Computed values

According to PBEsol, a neutral Fe vacancy defect (Vac_{Fe}) (site 2 of 2) in intermetallic LaFe (space group P6₃/mmc, hexagonal) (32-atom cell, Fe-rich) has a defect formation energy of 1.2 eV. According to SOGGA, a neutral Ga vacancy in In2GaP2As (space group Cm) (36-atom cell, from the pure elements) (remark: doubtful: it includes the strain energy of another functional's geometry) has a defect formation energy of 4.0 eV. According to r2SCAN, a neutral As-on-Al antisite defect (As_{Al}) (site 1 of 2) in In₃Ga₂Al₂As₇ (indium gallium aluminum arsenide) (space group P1, triclinic) (28-atom cell, from the pure elements) has a defect formation energy of 2.6 eV. At the r2SCAN level, a neutral Fe-on-Pt antisite defect (Fe_{Pt}) (next to 6 Fe, 2 Ni and 4 Pt) in intermetallic Fe₅Pt₆Ni (space group Cmmm, orthorhombic) (36-atom cell, from the pure elements) shows a defect formation energy of 0.6 eV. At the SevenNet-l3i5 (machine-learned potential) level, a neutral Ga vacancy (site 3 of 5) in Ga5Al3P5As3 (space group P1) (32-atom cell, from the pure elements) shows a defect formation energy of 1.7 eV. According to r²SCAN+SOC, a neutral Sc vacancy defect (Vac_{Sc}) (11-fold site) in Sc₆PtSe₂ (scandium platinum selenide) (space group P6̄2m, hexagonal) (27-atom cell, from the pure elements) (remark: doubtful: it includes the strain energy of another functional's geometry) has a defect formation energy of 1.0 eV. According to AM05, a neutral Al-on-Ni antisite defect (Al_{Ni}) in intermetallic ScNi₂Al₃ (space group P6₃/mmc, hexagonal) (48-atom cell, from the pure elements) (remark: doubtful: it includes the strain energy of another functional's geometry) has a defect formation energy of 1.1 eV. According to r²SCAN+D3(BJ), the neutral H self-interstitial (Hᵢ) in Ca₂NH (space group Fd3̄m, cubic) (32-atom cell, from the pure elements) (remark: doubtful: it includes the strain energy of another functional's geometry) has a defect formation energy of 0.7 eV. According to r2SCAN, the neutral H self-interstitial (Hᵢ) in ScAgH₄Cr₂O₁₀ (space group P1̄, triclinic) (36-atom cell, from the pure elements) (remark: doubtful) has a defect formation energy of -0.4 eV. At the PBEsol level, a neutral Ba vacancy defect (Vac_{Ba}) (site 1 of 2) in Ba₃TaSn₂O₉ (barium tantalum tin oxide) (space group P4/mmm, tetragonal) (30-atom cell, from the pure elements) shows a defect formation energy of 3.8 eV. According to LDA, a neutral Sb vacancy (7-fold site) in CaCu6Sb4 (space group P3) (33-atom cell, from the pure elements) (remark: doubtful: it includes the strain energy of another functional's geometry) has a defect formation energy of 1.1 eV. According to LDA, a neutral Sn vacancy defect (Vac_{Sn}) (site 2 of 3) in Sn₃Ge₅ (tin germanide) (space group Pmm2, orthorhombic) (32-atom cell, Sn-rich) (remark: doubtful: it includes the strain energy of another functional's geometry) has a defect formation energy of 2.1 eV.